SnSiC2 (P3m1), neutral H interstitial, 32-atom cell, from the pure elements by PBE (remark: doubtful: it includes the strain energy of another functional's geometry) → defect formation energy 2.27 eV